{"compound": "diamond-cubic carbon", "space_group": "#227", "system": "Mg interstitial migration, q=+2", "method": "HSE06 hybrid DFT", "migration energy (Em) for three-dimensional transport [eV]": 2.11}
{"compound": "NaFe3Al6Si6O21(BO3)3F", "space_group": "#160", "system": "migration of the F vacancy, ion charge: -1, path: the easiest", "method": "r²SCAN+U on a learned potential's paths", "Em [eV]": 5.59}